{"formula": "Bi₃SbGe₂O₁₀", "sg": "#1", "xc": "r2SCAN", "theoretical density [g/cm3]": 7.487, "average nearest-neighbour interatomic distance [Å]": 1.941, "cell parameter a [Å]": 5.358, "lattice parameter b [Å]": 5.502, "c lattice constant [Å]": 8.358, "mean nearest-neighbour (NN) distance of bismuth for a coordination number of 6 [Å]": 2.388}
{"formula": "MoWRu4Ni4", "sg": "Amm2", "xc": "r2SCAN", "theoretical density [g/cm3]": 11.94, "average nearest-neighbour interatomic distance [Å]": 2.580, "cell parameter a [Å]": 3.731, "lattice parameter b [Å]": 3.732, "c lattice constant [Å]": 18.36, "mean nearest-neighbour (NN) distance of molybdenum for a coordination number of 12 [Å]": 2.670}
{"formula": "Ta5Nb3Co", "sg": "Imm2", "xc": "r2SCAN", "theoretical density [g/cm3]": 13.40, "average nearest-neighbour interatomic distance [Å]": 2.767, "cell parameter a [Å]": 3.310, "lattice parameter b [Å]": 9.657, "c lattice constant [Å]": 9.635, "mean nearest-neighbour (NN) distance of tantalum for a coordination number of 14 [Å]": 3.007}
{"formula": "LaYSn₂Sb₂O₁₂", "sg": "#157", "xc": "r2SCAN", "theoretical density [g/cm3]": 5.990, "average nearest-neighbour interatomic distance [Å]": 2.056, "cell parameter a [Å]": 5.322, "c lattice constant [Å]": 10.18, "mean nearest-neighbour (NN) distance of lanthanum for a coordination number of 3 [Å]": 2.316, "mean nearest-neighbour (NN) distance of yttrium for a coordination number of 3 [Å]": 2.185}
{"formula": "Rh₃Cu₃Ni₂", "sg": "#38", "xc": "PBEsol", "theoretical density [g/cm3]": 10.62, "average nearest-neighbour interatomic distance [Å]": 2.535, "cell parameter a [Å]": 3.638, "lattice parameter b [Å]": 7.262, "c lattice constant [Å]": 7.303, "mean nearest-neighbour (NN) distance of nickel for a coordination number of 12 [Å]": 2.564}
{"formula": "In₂Al₃O₈", "sg": "#12", "xc": "r2SCAN", "theoretical density [g/cm3]": 5.322, "average nearest-neighbour interatomic distance [Å]": 1.915, "cell parameter a [Å]": 10.40, "lattice parameter b [Å]": 5.767, "c lattice constant [Å]": 4.882, "∠(a, c) of the conventional cell [°]": 110.8}
{"formula": "ordered Mo₀.₅W₂.₅Ir₂Ni", "sg": "#8", "xc": "r2SCAN", "theoretical density [g/cm3]": 18.24, "average nearest-neighbour interatomic distance [Å]": 2.683, "cell parameter a [Å]": 26.70, "lattice parameter b [Å]": 2.754, "c lattice constant [Å]": 4.785, "∠(a, c) of the conventional cell [°]": 100.3}
{"formula": "TiTa₅Ni₂", "sg": "#115", "xc": "r2SCAN", "theoretical density [g/cm3]": 13.90, "average nearest-neighbour interatomic distance [Å]": 2.583, "cell parameter a [Å]": 5.059, "c lattice constant [Å]": 4.992, "mean nearest-neighbour (NN) distance of nickel for a coordination number of 12 [Å]": 2.816}
{"formula": "MgBe₇C₄", "sg": "#215", "xc": "HSE06", "theoretical density [g/cm3]": 2.508, "average nearest-neighbour interatomic distance [Å]": 1.910, "cell parameter a [Å]": 4.476, "mean nearest-neighbour (NN) distance of magnesium for a coordination number of 4 [Å]": 2.025, "mean nearest-neighbour (NN) distance of beryllium for a coordination number of 4 [Å]": 1.927}
{"formula": "ordered BaCaSnAs₁.₅P₀.₅", "sg": "#8", "xc": "HSE06", "theoretical density [g/cm3]": 4.697, "average nearest-neighbour interatomic distance [Å]": 2.864, "cell parameter a [Å]": 17.77, "lattice parameter b [Å]": 4.095, "c lattice constant [Å]": 8.241, "∠(a, c) of the conventional cell [°]": 90.25}
{"formula": "Cd₂MnNbO₆", "sg": "#5", "xc": "HSE06", "remark": "not the ground state", "theoretical density [g/cm3]": 6.678, "average nearest-neighbour interatomic distance [Å]": 1.966, "cell parameter a [Å]": 9.601, "lattice parameter b [Å]": 5.450, "c lattice constant [Å]": 5.258, "∠(a, c) of the conventional cell [°]": 122.1}
{"formula": "Ti4N4SO", "sg": "Cm", "xc": "r2SCAN", "theoretical density [g/cm3]": 2.933, "average nearest-neighbour interatomic distance [Å]": 1.912, "cell parameter a [Å]": 5.911, "lattice parameter b [Å]": 10.61, "c lattice constant [Å]": 5.337, "∠(a, c) of the conventional cell [°]": 90.92}
{"formula": "MgBe3Po4", "sg": "P-43m", "xc": "HSE06", "theoretical density [g/cm3]": 6.637, "average nearest-neighbour interatomic distance [Å]": 2.599, "cell parameter a [Å]": 6.055, "mean nearest-neighbour (NN) distance of beryllium for a coordination number of 4 [Å]": 2.572, "mean nearest-neighbour (NN) distance of magnesium for a coordination number of 4 [Å]": 2.784}
{"formula": "ordered Ag₂CdGeSe₀.₅S₀.₅Te₃", "sg": "#6", "xc": "r2SCAN", "theoretical density [g/cm3]": 5.755, "average nearest-neighbour interatomic distance [Å]": 2.565, "cell parameter a [Å]": 7.611, "lattice parameter b [Å]": 8.886, "c lattice constant [Å]": 7.643, "∠(a, c) of the conventional cell [°]": 110.5}
{"formula": "Cd₅HgO₆", "sg": "#12", "xc": "r2SCAN+D3(BJ)", "theoretical density [g/cm3]": 8.962, "average nearest-neighbour interatomic distance [Å]": 2.332, "cell parameter a [Å]": 5.806, "lattice parameter b [Å]": 10.03, "c lattice constant [Å]": 5.803, "∠(a, c) of the conventional cell [°]": 109.7}
{"formula": "Ni3Al2ZnGa", "sg": "C2/m", "xc": "r2SCAN", "theoretical density [g/cm3]": 6.632, "average nearest-neighbour interatomic distance [Å]": 2.449, "cell parameter a [Å]": 5.713, "lattice parameter b [Å]": 8.009, "c lattice constant [Å]": 4.893, "∠(a, c) of the conventional cell [°]": 125.3}
{"formula": "ScBi₂SeS₃Cl", "sg": "#8", "xc": "PBEsol", "theoretical density [g/cm3]": 6.081, "average nearest-neighbour interatomic distance [Å]": 2.678, "cell parameter a [Å]": 12.25, "lattice parameter b [Å]": 3.852, "c lattice constant [Å]": 8.610, "∠(a, c) of the conventional cell [°]": 115.1}
{"formula": "Au₉In₃Bi₂Sb", "sg": "#146", "xc": "r2SCAN", "theoretical density [g/cm3]": 12.82, "average nearest-neighbour interatomic distance [Å]": 2.767, "cell parameter a [Å]": 8.062, "c lattice constant [Å]": 18.34, "mean nearest-neighbour (NN) distance of bismuth for a coordination number of 11 [Å]": 3.232, "mean nearest-neighbour (NN) distance of antimony for a coordination number of 11 [Å]": 3.198}
{"formula": "Sc₅SiSe₂S₃", "sg": "#12", "xc": "r2SCAN", "theoretical density [g/cm3]": 3.694, "average nearest-neighbour interatomic distance [Å]": 2.630, "cell parameter a [Å]": 11.85, "lattice parameter b [Å]": 5.362, "c lattice constant [Å]": 7.510, "∠(a, c) of the conventional cell [°]": 107.3}
{"formula": "Mg₅Ag₆Cd", "sg": "#12", "xc": "r2SCAN", "theoretical density [g/cm3]": 6.736, "average nearest-neighbour interatomic distance [Å]": 2.841, "mean nearest-neighbour (NN) distance of cadmium for a coordination number of 14 [Å]": 3.070}
{"formula": "ordered Hf₀.₇₅Zr₀.₂₅PdGe", "sg": "#8", "xc": "r2SCAN", "theoretical density [g/cm3]": 10.61, "average nearest-neighbour interatomic distance [Å]": 2.613, "cell parameter a [Å]": 15.21, "lattice parameter b [Å]": 4.275, "c lattice constant [Å]": 7.401, "∠(a, c) of the conventional cell [°]": 119.1}
{"formula": "TiNb₃Al₆Pt₆", "sg": "#25", "xc": "r2SCAN", "theoretical density [g/cm3]": 11.06, "average nearest-neighbour interatomic distance [Å]": 2.652, "cell parameter a [Å]": 3.909, "lattice parameter b [Å]": 8.121, "c lattice constant [Å]": 7.848, "mean nearest-neighbour (NN) distance of niobium for a coordination number of 12 [Å]": 2.816}
{"formula": "ordered Zn₀.₅Cd₀.₅Se₂", "sg": "#14", "xc": "PBEsol", "theoretical density [g/cm3]": 6.190, "average nearest-neighbour interatomic distance [Å]": 2.483, "cell parameter a [Å]": 6.413, "lattice parameter b [Å]": 6.430, "c lattice constant [Å]": 6.425, "∠(a, c) of the conventional cell [°]": 91.03}
{"formula": "Mo2Mn2CrFe", "sg": "C2/m", "xc": "r2SCAN", "theoretical density [g/cm3]": 9.285, "average nearest-neighbour interatomic distance [Å]": 2.453, "mean nearest-neighbour (NN) distance of chromium for a coordination number of 6 [Å]": 2.329, "mean nearest-neighbour (NN) distance of manganese for a coordination number of 6 [Å]": 2.346}